formula & symmetry & case & method & DOS near EF (about ±0.4 eV) [states/eV per atom] \\
\hline
Ti8CN4 & No. 115 & - & vdW-DF-C09 & 0.534 \\
Sc4C2SSe & P-6m2 & P substituting for C, 1 in 8 & BLYP & 0.170 \\
HfGa7 & Fm-3m & Si substituting for Ga (next to 12 Ga), 1 in 28 & SG4 & 0.473 \\
intermetallic Cu3Sn & No. 194 & Ir at the Cu position (Ir_Cu), substituted fraction x = 1/18 & DFT-LDA & 0.313 \\